## LaBiAl$_2$O$_6$ in Fm$\bar{3}$m, in the LaLuAl$_2$O$_6$ lattice
PBEsol results
remark: doubtful
hole mass (harmonic mean over directions): 1.207 m_e